According to DFT-PBE, CoAgRu$_2$ [P6/mmm, hexagonal] has a N(E) within ~0.4 eV of E$_F$ of 1.418 states/eV per atom, a spin polarisation near the Fermi level of -17.01 % and a largest single-site spin moment (m$_{max}$) of 2.173 μB.
According to DFT-PBE, CdS (cadmium sulfide) [P6$_3$mc, hexagonal] has a CBM effective mass of 0.12 m0. In the lab, CdS (phase not stated) shows an electron mass of 0.2 m_e (isotropic).
At the DFT (r2SCAN) level, W$_2$CoPt [Pmm2, orthorhombic] (under 8 GPa pressure) shows a unit-cell parameter a of 2.679 Å, a lattice parameter b of 4.338 Å, a cell parameter along the c axis of 4.774 Å, a density of 18.61 g/cm^3, a mean NN distance of 2.663 Å and a minimum first-shell distance around Co of 2.651 Å.
According to Stillinger-Weber (force field), Cd$_2$HgZnTe$_4$ [P3m1, trigonal] (remark: without LO-TO splitting) has a highest optical phonon frequency at Γ of 262 1/cm.